Simulation summary

Crystal & Space group & System & experiment & Functional & Theoretical Eg [eV] \\
\hline
Al4AsTe3 & I4/mmm & - & - & DFT-PBEsol & 0.0 \\
InAlN2 & R-3m & - & Al0.5In0.5N (alloy, wurtzite, P63mc): optical gap 2.56 eV (film, sputtered on sapphire, degenerate n-type 10^20-10^21 cm-3, Burstein-Moss shifted) & vdW-DF-cx & 1.9 \\
CdPdAu6 & I4/mmm & P = 2 GPa & - & DFT-PBEsol & 0.0 \\
Y2CuO2 & I4/mmm & constrained to the Y2AuO2 lattice & - & LDA (VWN) & 0.0 \\
Nb2ZnC & P63/mmc & (10-10) biaxial strain, ε = +1% & - & hybrid DFT (HSE06) & 0.0 \\
γ′-tetracobalt nitride & - & biaxially strained by +3% in the (111) plane, cell otherwise fixed & - & DFT (r2SCAN) & 0.0 \\
TiZrCu & I4mm & - & - & hybrid DFT (HSE06) & 0.0 \\
Sc3Si2 & P4/mbm & - & - & hybrid DFT (HSE06) & 0.0 \\
Ba3InO5 & I4/mcm & - & - & rev-vdW-DF2 & 0.0 \\
AuPd2Zn & I4/mmm & - & - & TM & 0.0 \\
Mn3PdPt2Ni6 & C2/m & - & - & HSE03 & 0.0 \\
TaCuNi & P63/mmc & - & - & HISS & 0.0 \\
SbSeCl & C2/m & (100) biaxial strain, ε = +1% & - & HISS+SOC & 1.6 \\
ordered Sn0.5Si0.5S2 & I-4 & constrained to the GeSiS4 lattice & - & DFT-PBEsol & 1.9 \\
MoPd4 & I4/m & - & - & hybrid DFT (HSE06) & 0.0 \\
WVTe4 & P-6m2 & - & - & PBEsol+DMFT & 0.0 \\